{"formula": "La on W's site in amorphous W2C", "case": "mean over sites", "xc": "PBEsol on r2SCAN geometries", "remark": "not checked against measurements; a learned potential made the glass; some hops end in hardly any well; some hops differ from the host atom's; only 1 site gave a value; sites were chosen for an easy hop of the host's atom", "activation energy of the vacancy hop relative to W's own (barrier difference less binding) [eV]": -1.97}